{"compound": "SrCaAu2As2", "space_group": "Imm2", "method": "PBEsol+D3(BJ)", "remark": "doubtful: it includes the strain energy of another functional's geometry", "energy of mixing from SrAuAs and CaAuAs in the P63/mmc structure [meV/atom]": 9.430}
{"compound": "IrGaAl2", "space_group": "Cmcm", "method": "r2SCAN+rVV10", "volume [Å³ per atom]": 15}
{"compound": "AgIr2CuAl4", "space_group": "P4mm", "method": "vdW-DF-C09", "density of states within about 0.2 eV of the Fermi level [states/eV per atom]": 0.261}
{"compound": "Al3B2As5", "space_group": "R3m", "method": "DFT-HSE06", "remark": "without LO-TO splitting", "highest zone-center phonon [cm⁻¹]": 679}